Simulation summary

Crystal  Space group  Method  Remark  Result  experimental value
Pb2(VO)3(SeO3)5  Pnma  r²SCAN+rVV10  in its own antiferromagnetic order  magnetic moment 0.0 Bohr magnetons per atom  -
wakefieldite (yttrium orthovanadate)  -  BLYP  -  high-frequency relative permittivity 4.14  -
C15 CaAl2  Fd-3m  B3LYP  -  lattice constant a 8.065 angstrom  a = 8.038 Å (Cu2Mg type)
2H-molybdenum diselenide  -  SCAN  -  formation enthalpy -0.7 eV atom⁻¹  formation enthalpy -234.4 kJ/mol (298 K, fluorine combustion calorimetry)